Calculated properties

We ran r2SCAN+rVV10 on benzotriazole adsorbed on α-cristobalite SiO2(101) with 2.4 OSiMe3 and 2.4 OH per nm² (coverage 0.61 per nm², intact) (remark: distant slab atoms move, so it may depend on the cell's size; one of several forms of this termination) and found that its shortest hydrogen bond (O-H···N, from the surface's H to the acceptor) is 1.75 Å and its largest change in N-N bond length on adsorption is -0.013 Å.